DFT results

Calculations on Heusler LiPd2Ge (r2SCAN-optimized geometry) with r2SCAN + SOC + Boltzmann transport with a constant mean free path (remark: not checked against measurements; the lattice has imaginary phonons at 295 K in one or more functionals) yield a three-axis average of the transverse orbital MR at a field-mean free path product of 100 T nm of 0.49 %, a three-axis average of the transverse orbital MR at a field-mean free path product of 1000 T nm of 18 %, a longitudinal orbital magnetoresistance Δρ/ρ at Bℓ = 100 T nm, averaged over three axes of 0.099 % and a longitudinal orbital magnetoresistance Δρ/ρ at Bℓ = 1000 T nm, averaged over three axes of 3.8 %.
With transition-state theory on HSE06-D3(BJ)//r2SCAN+rVV10, we obtain for the etch step CH3F(g) → CH3 (on 1 O) + F (on 1 Al) (CH3F breaking its C-F bond) on bare alpha-Al2O3(0001) (A = 1.37 nm² per surface cell) (remark: not checked against measurements) a log10 of the reaction rate per free site (s⁻¹) from the gas at 1 Torr and 250 °C of -1.6, a log10 of the reaction rate per free site (s⁻¹) from the gas at 1 Torr and 600 °C of 0.1, a base-10 logarithm of the forward rate constant in s⁻¹ at 25 °C, with the adsorbed state as the initial state of -8.9, a base-10 logarithm of the forward rate constant in s⁻¹ at 250 °C, with the adsorbed state as the initial state of 0.4 and a base-10 logarithm of the forward rate constant in s⁻¹ at 600 °C, with the adsorbed state as the initial state of 5.4.
Calculations on the etch step (*Si)(*SiH)2SiF + HF(g) → (*SiH)2SiF2 + *SiH (HF breaking the Si-Si back bond) on slab of Si(110) whose top-layer atoms are each capped with one H (1.25 nm² slab model) with r2SCAN+rVV10 (remark: its k-points omit Γ, so the gap may be too wide) yield an E_HOMO (slab, before reaction, vs. vacuum) of -5.45 eV and a slab conduction band minimum (CBM) including surface states, relative to vacuum, before reaction of -3.37 eV.
Calculations on the gas-phase insertion BBr3 + SiH2 → BBr2SiH2Br with ωB97X-D3(BJ) yield a q(B) (Hirshfeld, product) of 0.02 e and a q(Si) (Hirshfeld, product) of 0.23 e.
Calculations on Ta3Be2 (P4/mbm) with PBEsol + Boltzmann transport (remark: the same calculation in r2SCAN missed its lab check; the phonons aren't converged; the mean free path is too short for Boltzmann transport to be reliable) yield a phonon-limited electron mean free path at 295 K along the a axis, calculated as ρλ divided by the phonon-limited resistivity of 2.73 nm, a phonon-limited electron mean free path at 295 K along the c axis, calculated as ρλ divided by the phonon-limited resistivity of 3.05 nm, a current-weighted electron mean free path along the a axis at 295 K of 3.12 nm and an electron mean free path along [001], weighted by contribution to the current, at 295 K of 3.44 nm.
With r2SCAN, we obtain for an O atom (neighbours In at 2.09 Å (which has 6 O), In at 2.09 Å (4 O), In at 2.10 Å (6 O); 2.4 Å from the defect) at interstitial H (charge -1; as H on metal; nearest metals Ga at 1.7 Å, Ga at 1.8 Å, In at 2.7 Å, Zn at 3.0 Å and Ga at 3.3 Å) in amorphous oxide with a metal composition of In:Ga:Zn = 2:1:2 (remark: such values missed their lab check; a learned potential made the glass; usually not the lowest form at this charge) a ¹⁷O quadrupole coupling C_Q (eQV_zz/h) of 5.51 MHz and an asymmetry parameter η of the electric field gradient tensor of 0.55.
Calculations on gaseous TaClBr4⁻ (doublet, anion of: tetrabromochlorotantalum) with ωB97X-D3(BJ) yield a charge on the Ta atom from Hirshfeld population analysis (HPA) of 0.35 e, a charge on the Cl atom from Hirshfeld population analysis (HPA) of -0.20 e, a least positive Hirshfeld partial charge among the bromine atoms of -0.33 e, a highest q_Hirshfeld among the Br atoms of -0.24 e, a net Hirshfeld spin population at the Ta site of 0.78 and a net Hirshfeld spin population at the Cl site of 0.00.
Calculations on Pb_i in amorphous Pd78Cu6Si16 (geometry-optimized from the largest cavities, site average) with r2SCAN (remark: not checked against measurements; a learned potential made the glass) yield a solution energy with bulk lead as the reference state of -0.16 eV and a transition-state solution energy for the easiest hop, relative to bulk lead of 1.04 eV.
Calculations on a pair of neutral Ge and Cd atoms in vacuum (lowest-energy state found, classical scattering from the repulsive branch, Ge incident on Cd at rest, as a function of laboratory energy) with scalar-relativistic r2SCAN (remark: not checked against measurements) yield a nuclear stopping cross section at 165 eV of 352 eV Å², a nuclear stopping cross section at 494 eV of 684 eV Å², a nuclear stopping cross section at 1646 eV of 1250 eV Å² and a nuclear stopping cross section at 4938 eV of 1970 eV Å².
With rev-vdW-DF2 with HSE06 band edges, we obtain for interstitial Li in MgO (Fm-3m) (with the pure elements as reservoirs) (remark: a lower state may be missing; not checked against measurements) a defect formation enthalpy with the Fermi energy at midgap of 2.06 eV and an energetically most favorable charge state, Fermi level halfway between VBM and CBM of 1 e.
With PBE0-D3(BJ) on r2SCAN+rVV10 geometries, we obtain for the reaction Si-C + H2 → Si-H + H-C of one molecule with one Si-C bond in hydrogen-free silicon oxycarbide glass with 9 atomic percent carbon (simulated as Si42C10O64) (at one 1.98 Å bond picked for a low transition state and for a low product, with the attacked Si bonded to 3 O and 1 C, and the leaving C to 4 Si at angles of 108°, 108° and 120° to the bond) (remark: the glass is a bond-switching model) a computed band gap E_g at Γ of the pristine host (no molecule present) of 6.71 eV, a computed Γ-point band gap of the supercell in the pre-reaction complex of 6.74 eV, a computed zone-center band gap of the transition-state supercell of 5.22 eV and a computed band gap E_g of the simulation cell (Γ point, product) of 6.96 eV.
With unimolecular rate theory on r2SCAN-D4//PBE0-D3(BJ), we obtain for gaseous Mo(PhMe)2 (10 Pa mixed with 100 Pa of N2) (remark: the same calculation in ωB97M-V missed its lab check on main-group rates) a log10(k_max / s⁻¹) for total one-step unimolecular decomposition at 100 °C, with k_max an upper bound of -28.7, a log10(k_max / s⁻¹) for total one-step unimolecular decomposition at 200 °C, with k_max an upper bound of -18.2, a log10(k_max / s⁻¹) for total one-step unimolecular decomposition at 300 °C, with k_max an upper bound of -11.5, a log10(k_max / s⁻¹) for total one-step unimolecular decomposition at 400 °C, with k_max an upper bound of -6.8 and a temperature giving an upper bound of 0.01 s⁻¹ on the total first-order rate constant for one-step unimolecular decomposition of 545 °C.
Calculations on an O substitutional on N next to the O interstitial in beta-trisilicon tetranitride (charge 0, Cs symmetry, atom: the defect's O with the longer distance to its nearest Si, with 2 Si as neighbours) with r2SCAN yield a largest principal self-force constant with all other atoms frozen of 44.1 eV/Å², an intermediate principal value of the onsite force-constant tensor Φ_ii (all other atoms clamped) of 16.0 eV/Å² and a self-force constant along the softest principal axis with the rest of the lattice frozen of 7.71 eV/Å².
With transition-state theory on optB88-vdW//r2SCAN+rVV10, we obtain for the reaction RuO4 → RuO4* (between the inhibitors) at a full inhibitor layer of butylphosphonic acid (bound by BuPO3H2 → PC4H10O3* + ½ H2; 5.7 per nm²), less one molecule per cell, on Ru(0001) (clean surface) (A = 1.57 nm², P = 10 Pa) (remark: not checked against measurements; from a constrained structure, not a true saddle; other bonds change too; the adsorbed precursor is ionized, so this holds only at about one per cell; the reference layer relaxed to a lower form; the top may be a constrained point on the way into the layer; with estimated vibrations) a log10 of the first-order rate constant for reaction of the adsorbed species, in s⁻¹, at 250 °C of 10.4.
With PBEsol on HSE06 geometries, we obtain for As on Si's site next to Mg on Si's site in α-quartz SiO2 (P3221) (charge 0, spin 1/2, about C1 symmetry, nucleus: O with 1 Si at 1.61 Å and 1 Mg at 1.87 Å, 2.57 Å from the atom with the most spin) (remark: HSE06, which gave the structure, may spread the hole too far) an isotropic ¹⁷O HFCC of -22.6 MHz, an axial component of the ¹⁷O hyperfine tensor, (A∥ − A_iso)/2 of -55.8 MHz, a nuclear quadrupole coupling constant of ¹⁷O of -5.31 MHz and a Voronoi atomic spin population ρ of 0.371 electrons.
With r2SCAN+rVV10, we obtain for HfCl4 adsorbed on a full inhibitor layer of diethyl disulfide (bound by Et2S2 → 2 C2H5S*; 2.7 per nm²) on bare W(110) (1.48 nm² cell) (remark: not checked against measurements) an energy of molecular adsorption, with negative values meaning bound of -0.45 eV.
Calculations on a W substitutional on Hf in monoclinic hafnium(IV) oxide (total magnetization (μB): 2 for q = -2, 1 for q = -3, metastable minimum for q = -2) with HISS (remark: one charge is never the lowest (negative U); the same atoms are lower as another defect) yield a ΔQ in the one-dimensional configuration coordinate diagram (-2/-3) of 9.09 amu^½ Å and a peak atomic displacement for the -2/-3 charge-state pair of 1.24 Å.
Calculations on the gas-phase dissociation MnCl2 → MnCl + Cl with CCSD(T)//ωB97X-D3(BJ) (remark: not checked against measurements) yield a D_0 of 4.50 eV.
With PBE0-D3(BJ)//ωB97X-D3(BJ), we obtain for the gas-phase ion-pair formation e⁻ + ZnCl(iPr-amd) → ZnCl⁻ + iPr-amd⁺ (rearranged) + e⁻ (iPr-amd: N,N'-diisopropylacetamidinato) (remark: not checked against measurements) a minimum energy thermochemically required for the reaction at 0 K of 7.20 eV.
With r2SCAN+rVV10, we obtain for a full inhibitor layer of acetylacetone (enol) (bound by Hacac + OH* → C5H7O2* + H2O) on Cu native-oxide surrogate, Cu2O(100) with 5.6 bridging OH per square nanometer (supercell area 1.43 nm², surface density 2.8 molecules per nm²) an energy of the highest occupied electronic state of the slab with respect to the vacuum level of -2.98 eV and a slab CBM position on the absolute (vacuum) energy scale of -1.91 eV.
With r2SCAN, we obtain for an O vacancy (charge +1; the missing O was bonded to 3 In and 1 Ga; nearest metals In at 1.9 Å, In at 2.3 Å, In at 2.5 Å, Ga at 2.8 Å and In at 3.8 Å) in amorphous In-Ga-Zn oxide (In:Ga:Zn = 3:2:1) (remark: not checked against measurements; a learned potential made the glass; it may ionize in a larger cell; this form is never the stable one in HSE06) an rms width of the whole ESR spectrum from In, Ga and H hyperfine coupling of 244.4 mT, a standard deviation σ of the entire In, Ga and H hyperfine pattern in ESR after removing the nucleus with the largest contribution of 73.6 mT and a spin participation ratio (as a fraction of a cell of about 170 atoms) of 0.068.
Calculations on Be on C's site in 4H-SiC (P63mc) (on the quasi-cubic site of C, net spin 3 μB at charge +1 and 2 μB at charge 0) with HSE06 (remark: one charge is never the lowest (negative U); the same atoms are lower as another defect; the spin is unsure; such energies were too low in their lab check) yield a vertical emission energy for radiative electron capture at charge state +1 of 1.56 eV, a vertical absorption energy for exciting an electron from the defect at charge 0 to the conduction band of 2.48 eV, a photon energy of vertical emission on hole capture at charge 0, if radiative of 0.67 eV and a vertical optical transition energy for hole ionization at q = +1 of 1.58 eV.
With HSE06 on r2SCAN geometries, we obtain for an In atom (bonded to 5 O; to 6 O without the defect; 2.37 Å from the defect) at an O vacancy (charge 0; the missing O was bonded to 3 In and 1 Zn; nearest metals Zn at 1.5 Å, In at 2.0 Å, In at 2.4 Å, In at 2.7 Å and In at 3.4 Å) in amorphous oxide with a metal composition of In:Ga:Zn = 3:1:2 (remark: such values missed their lab check, which had only other elements; a learned potential made the glass; includes a lasting rearrangement of the glass) a ¹¹⁵In quadrupolar coupling constant C_Q of 359 MHz.
Calculations on a Si atom (bonded to 2 H and N, and to O of the surface) of intact adsorbed SiH3(NiPr2) on clean a-InGaZnO4 slab (0.86 nm⁻² coverage) with r2SCAN ΔSCF on r2SCAN+rVV10 geometries (remark: not checked against measurements; one small patch, and a learned potential made the glass; partly dissociated, with a bond stretched by over 18%; at best metastable, as a reacted form is lower; a bond of the surface opens) yield a Si 2p3/2 core-level shift with respect to gaseous SiH3(NiPr2) (its Si bound to 3 H and N) of 0.86 eV, an initial-state part of the Si 2p3/2 shift (relative to Si bonded to 3 H and N in gaseous SiH3(NiPr2)) of 2.24 eV and a final-state (screening) part of the Si 2p3/2 shift (relative to Si bonded to 3 H and N in gaseous SiH3(NiPr2)) of -1.38 eV.